Computed values

1. Hg5Se2Te3 in Imm2: Stillinger-Weber (force field) G_Hill 15.85 GPa, aggregate Young's modulus Y (VRH) 42.61 GPa, highest Γ-point phonon frequency of the simulation cell 208.5 1/cm, Poisson's ratio (Voigt–Reuss–Hill average) 0.345, polycrystalline P-wave velocity 2.860 km s⁻¹, isotropic aggregate VS 1.393 km s⁻¹
2. Ir₂CaSiGe in I4mm: PET-OMat-S (machine-learned potential) G_Hill 75.56 GPa, aggregate Young's modulus Y (VRH) 189.1 GPa, single-crystal elastic constant C11 250.4 GPa, single-crystal elastic constant C12 94.35 GPa, single-crystal elastic constant C13 69.59 GPa, single-crystal elastic constant C33 190.2 GPa
3. Ag₄W₄ZrHf₃ in I4mm: PET-OMat-S (machine-learned potential) G_Hill 59.65 GPa, aggregate Young's modulus Y (VRH) 158.2 GPa, highest Γ-point phonon frequency of the simulation cell 205.3 1/cm, alloy formation enthalpy from the P4/nmm parent compounds HfWAg and ZrWAg 1.903 meV per atom, Poisson's ratio (Voigt–Reuss–Hill average) 0.326, polycrystalline P-wave velocity 4.122 km s⁻¹
4. V₃Nb₅C₃N₅ in P3m1: PET-OMAD-S (machine-learned potential) G_Hill 181.9 GPa, aggregate Young's modulus Y (VRH) 452.3 GPa, single-crystal elastic constant C11 513.4 GPa, single-crystal elastic constant C12 161.6 GPa, single-crystal elastic constant C13 155.2 GPa, single-crystal elastic constant C33 689.0 GPa
5. Ni₃Ru₅ in C2/m: MACE-MPA-0 (machine-learned potential) G_Hill 125.2 GPa, aggregate Young's modulus Y (VRH) 324.6 GPa, highest Γ-point phonon frequency of the simulation cell 183.7 1/cm, Poisson's ratio (Voigt–Reuss–Hill average) 0.296, polycrystalline P-wave velocity 6.272 km s⁻¹, isotropic aggregate VS 3.375 km s⁻¹
6. RuAsSe in P2₁: PET-OMat-S (machine-learned potential) G_Hill 84.83 GPa, aggregate Young's modulus Y (VRH) 210.2 GPa, Poisson's ratio (Voigt–Reuss–Hill average) 0.239, polycrystalline P-wave velocity 5.630 km s⁻¹, isotropic aggregate VS 3.297 km s⁻¹, elastic Debye temperature θD 414.6 K
7. Ba3As2Sb in P-62m: PET-OMAD-S (machine-learned potential) G_Hill 14.53 GPa, aggregate Young's modulus Y (VRH) 37.78 GPa, single-crystal elastic constant C11 51.15 GPa, single-crystal elastic constant C12 26.34 GPa, single-crystal elastic constant C13 20.83 GPa, single-crystal elastic constant C33 46.36 GPa
8. InAl₂B₃P₃Sb₃ in P31m: PET-OMAD-S (machine-learned potential) G_Hill 52.17 GPa, aggregate Young's modulus Y (VRH) 129.4 GPa, highest Γ-point phonon frequency of the simulation cell 654.9 1/cm, alloy formation enthalpy from the P3m1 parent compounds InBPSb and AlBPSb -2.936 meV per atom, Poisson's ratio (Voigt–Reuss–Hill average) 0.241, Vickers hardness HV from an empirical formula 7.878 GPa
9. Hg4ZnCd5S6Te4 in Cm: Stillinger-Weber (force field) G_Hill 24.58 GPa, aggregate Young's modulus Y (VRH) 64.25 GPa, highest Γ-point phonon frequency of the simulation cell 404.0 1/cm, alloy formation enthalpy from the R3m parent compounds Hg₂Cd₃S₃Te₂ and Hg₂Zn₃S₃Te₂ -9.049 meV per atom, Poisson's ratio (Voigt–Reuss–Hill average) 0.307, polycrystalline P-wave velocity 3.714 km s⁻¹
10. InSeS in Cm: r2SCAN+D3(BJ) G_Hill 15.33 GPa, aggregate Young's modulus Y (VRH) 40.06 GPa, alloy formation enthalpy from the C2/m parent compounds InSe₂ and InS₂ 14.58 meV per atom, Poisson's ratio (Voigt–Reuss–Hill average) 0.307
11. VZrHf₅Sb₂ in Amm2: MACE-MPA-0 (machine-learned potential) G_Hill 46.06 GPa, aggregate Young's modulus Y (VRH) 120.3 GPa, highest Γ-point phonon frequency of the simulation cell 178.7 1/cm, alloy formation enthalpy from the P6̄2m parent compounds Zr₆VSb₂ and Hf₆VSb₂ 5.933 meV per atom, Poisson's ratio (Voigt–Reuss–Hill average) 0.306, polycrystalline P-wave velocity 3.856 km s⁻¹
12. magnesium selenide (MgSe) in I4̄3m: DFT-HSE06 G_Hill 8.83 GPa, aggregate Young's modulus Y (VRH) 24.51 GPa, single-crystal elastic constant C11 40.25 GPa, single-crystal elastic constant C12 34.27 GPa, single-crystal elastic constant C44 17.53 GPa, Poisson's ratio (Voigt–Reuss–Hill average) 0.387
13. AlInPt₂Mg₄ in P6̄m2: SevenNet-0 (machine-learned potential) G_Hill 26.52 GPa, aggregate Young's modulus Y (VRH) 72.79 GPa, single-crystal elastic constant C11 137.6 GPa, single-crystal elastic constant C12 101.2 GPa, single-crystal elastic constant C13 57.51 GPa, single-crystal elastic constant C33 151.4 GPa
14. germanium (Ge): PET-OMAD-S (machine-learned potential) G_Hill 39.44 GPa, aggregate Young's modulus Y (VRH) 97.98 GPa, single-crystal elastic constant C11 101.6 GPa, single-crystal elastic constant C12 44.11 GPa, single-crystal elastic constant C44 48.73 GPa, Poisson's ratio (Voigt–Reuss–Hill average) 0.242 [experiment: shear modulus = 54.8 GPa, Young's modulus = 130.3 GPa (298 K, quasi-isotropic), C11 = 128.9 GPa (single crystal, 298 K), C12 = 48.3 GPa (single crystal, 298 K), C44 = 68.16 GPa, Poisson's ratio = 0.27 (298 K)]
15. weberite-type TaY₃O₇ in C222₁: DFT-PBEsol G_Hill 84.28 GPa, aggregate Young's modulus Y (VRH) 212.1 GPa, Poisson's ratio (Voigt–Reuss–Hill average) 0.258, polycrystalline P-wave velocity 6.334 km s⁻¹, isotropic aggregate VS 3.615 km s⁻¹, elastic Debye temperature θD 507.4 K
16. ZnCa₂NSb in P2₁/m: DFT-PBEsol G_Hill 34.06 GPa, aggregate Young's modulus Y (VRH) 84.93 GPa, highest Γ-point phonon frequency of the simulation cell 636.0 1/cm, Poisson's ratio (Voigt–Reuss–Hill average) 0.247, polycrystalline P-wave velocity 4.796 km s⁻¹, isotropic aggregate VS 2.781 km s⁻¹
17. TaLaGe in P4/nmm: MACE-MPA-0 (machine-learned potential) G_Hill 34.68 GPa, aggregate Young's modulus Y (VRH) 91.22 GPa, single-crystal elastic constant C11 123.5 GPa, single-crystal elastic constant C12 99.25 GPa, single-crystal elastic constant C13 43.67 GPa, single-crystal elastic constant C33 128.8 GPa
18. MgSc3S in Pm-3m: PET-OMAD-S (machine-learned potential) G_Hill 42.91 GPa, aggregate Young's modulus Y (VRH) 106.4 GPa, single-crystal elastic constant C11 161.9 GPa, single-crystal elastic constant C12 21.44 GPa, single-crystal elastic constant C44 30.50 GPa, Poisson's ratio (Voigt–Reuss–Hill average) 0.240
19. Ru₁₂MoV₃ in Imm2: DFT-r2SCAN G_Hill 130.6 GPa, aggregate Young's modulus Y (VRH) 341.7 GPa, highest Γ-point phonon frequency of the simulation cell 265.3 1/cm, Poisson's ratio (Voigt–Reuss–Hill average) 0.308, polycrystalline P-wave velocity 6.494 km s⁻¹, isotropic aggregate VS 3.422 km s⁻¹
20. ZnHg₂Te₃ in Cc: Stillinger-Weber (force field) G_Hill 16.07 GPa, aggregate Young's modulus Y (VRH) 43.14 GPa, Poisson's ratio (Voigt–Reuss–Hill average) 0.342, polycrystalline P-wave velocity 3.011 km s⁻¹, isotropic aggregate VS 1.475 km s⁻¹, elastic Debye temperature θD 155.6 K
21. WMoCr in P3m1: PET-OMat-S (machine-learned potential) G_Hill 117.5 GPa, aggregate Young's modulus Y (VRH) 305.8 GPa, single-crystal elastic constant C11 404.3 GPa, single-crystal elastic constant C12 176.3 GPa, single-crystal elastic constant C13 186.8 GPa, single-crystal elastic constant C33 399.7 GPa
22. Ga₃In₃As₂Sb₄ in Cm: DFT-PBEsol G_Hill 26.32 GPa, aggregate Young's modulus Y (VRH) 67.24 GPa, Poisson's ratio (Voigt–Reuss–Hill average) 0.277, Vickers hardness HV from an empirical formula 3.974 GPa
23. Ga₂In₂PSb₃ in R3̄m: PET-OMAD-S (machine-learned potential) G_Hill 18.84 GPa, aggregate Young's modulus Y (VRH) 50.97 GPa, single-crystal elastic constant C11 86.87 GPa, single-crystal elastic constant C12 34.55 GPa, single-crystal elastic constant C13 51.52 GPa, single-crystal elastic constant C33 70.49 GPa
24. GaCuBe₂S₄ in I4̄2m: DFT-r2SCAN G_Hill 50.83 GPa, aggregate Young's modulus Y (VRH) 129.1 GPa, single-crystal elastic constant C11 137.0 GPa, single-crystal elastic constant C12 68.22 GPa, single-crystal elastic constant C13 71.80 GPa, single-crystal elastic constant C33 143.0 GPa
25. In₂CuAgTe₄ in I4̄2m: SOGGA G_Hill 16.92 GPa, aggregate Young's modulus Y (VRH) 45.58 GPa, single-crystal elastic constant C11 63.57 GPa, single-crystal elastic constant C12 42.79 GPa, single-crystal elastic constant C13 42.66 GPa, single-crystal elastic constant C33 62.77 GPa
26. Cu2ZrSTe2 in C2/m: MACE-MPA-0 (machine-learned potential) G_Hill 19.36 GPa, aggregate Young's modulus Y (VRH) 49.37 GPa, Poisson's ratio (Voigt–Reuss–Hill average) 0.275, polycrystalline P-wave velocity 3.256 km s⁻¹, isotropic aggregate VS 1.813 km s⁻¹, elastic Debye temperature θD 209.1 K
27. BiGa₂Ni₄ZrHf₃Sb in C2: PET-OMat-S (machine-learned potential) G_Hill 71.98 GPa, aggregate Young's modulus Y (VRH) 180.5 GPa, highest Γ-point phonon frequency of the simulation cell 251.6 1/cm, alloy formation enthalpy from the C2 parent compounds Hf₃ZrNi₄Ga₂Sb₂ and Hf₃ZrNi₄Ga₂Bi₂ 2.959 meV per atom, Poisson's ratio (Voigt–Reuss–Hill average) 0.254, polycrystalline P-wave velocity 4.662 km s⁻¹
28. MgRuIrGe in F-43m: SevenNet-l3i5 (machine-learned potential) G_Hill 61.93 GPa, aggregate Young's modulus Y (VRH) 167.6 GPa, single-crystal elastic constant C11 251.8 GPa, single-crystal elastic constant C12 160.1 GPa, single-crystal elastic constant C44 75.78 GPa, Poisson's ratio (Voigt–Reuss–Hill average) 0.353
29. CdSbSe2I in C2/m: PET-OMAD-S (machine-learned potential) G_Hill 13.84 GPa, aggregate Young's modulus Y (VRH) 36.26 GPa, Poisson's ratio (Voigt–Reuss–Hill average) 0.310, polycrystalline P-wave velocity 2.852 km s⁻¹, isotropic aggregate VS 1.497 km s⁻¹, elastic Debye temperature θD 164.3 K
30. MoW₅Nb₄ in P4/mmm: SevenNet-l3i5 (machine-learned potential) G_Hill 56.22 GPa, aggregate Young's modulus Y (VRH) 156.7 GPa, single-crystal elastic constant C11 323.8 GPa, single-crystal elastic constant C12 205.9 GPa, single-crystal elastic constant C13 205.6 GPa, single-crystal elastic constant C33 324.6 GPa
31. InYSe₃ in R3m: PET-MAD-S 1.6+D3(BJ) (machine-learned potential) G_Hill 18.70 GPa, aggregate Young's modulus Y (VRH) 47.58 GPa, single-crystal elastic constant C11 81.10 GPa, single-crystal elastic constant C12 24.72 GPa, single-crystal elastic constant C13 16.69 GPa, single-crystal elastic constant C33 47.74 GPa
32. Ag₂CuY₃ in P4/mmm: PET-OMAD-S (machine-learned potential) G_Hill 29.30 GPa, aggregate Young's modulus Y (VRH) 77.09 GPa, single-crystal elastic constant C11 98.54 GPa, single-crystal elastic constant C12 53.35 GPa, single-crystal elastic constant C13 55.97 GPa, single-crystal elastic constant C33 98.77 GPa